{"compound": "ScZnAlO4", "space_group": "R3m", "method": "SCAN", "calculated electronic band gap [eV]": 3.75}
{"compound": "HfSnS2Se2", "space_group": "P3m1", "system": "-1.5% biaxial strain in the (0001) plane", "method": "PBE+D3(BJ)", "softest optical mode frequency at q = 0 (negative if unstable) [cm⁻¹]": 23.85}